DFT results

At the DFT (PBEsol) level, monoclinic ordered Y2AuIn0.5Ga0.5 (space group C2/m) shows a calculated band gap of 0.00 eV.
At the HSE06+D3 level, a nanosheet of monoclinic BiBr6Rh (space group C2) (thickness of 3 layers) shows a calculated band gap of 2.55 eV.
According to DFT (PBEsol), the (11-20) face of rhombohedral Al4As3GaN2 (space group R3m) (7.3 Å thin film) (remark: doubtful: the cells may differ in a second way, such as a distortion that only some of them made, so their differences needn't come from the stated change) has a calculated band gap of 1.30 eV.
According to HISS, the (100) surface of V2AgO6 (space group P-1) (3.5 Å film) has a calculated band gap of 2.32 eV.
At the HSEsol level, the (11-20) surface of Nb2CuCS2 (space group P3m1) (10.0 Å film) shows a calculated band gap of 0.00 eV.
According to r2SCAN meta-GGA, monoclinic GePb3Sc2 (space group Pm) has a calculated band gap of 0.00 eV.
At the r2SCAN+rVV10 level, the (110) surface of Ir3Ni (space group P4/mmm) (3.8 Å film) shows a calculated band gap of 0.00 eV.
At the HSE06 hybrid DFT level, the (110) surface of Sc2IrAl (space group P4/mmm) (11.6 Å film) shows a calculated band gap of 0.00 eV.
According to DFT-LDA, the (10-11) surface of Co2PdNi2 (space group R-3m) (8.8 Å film) has a calculated band gap of 0.00 eV.
According to r2SCAN+SOC, cubic RhRuTiZn (space group F-43m) has a calculated band gap of 0.00 eV.
According to HSE12, the (100) face of tetragonal AlBaGaTe4 (space group P4/nbm) (16.8 Å thin film) has a calculated band gap of 2.30 eV.
At the HSE06+D3 level, a nanosheet of monoclinic PS2SeZn (space group C2/m) (thickness of 2 layers) shows a calculated band gap of 2.97 eV.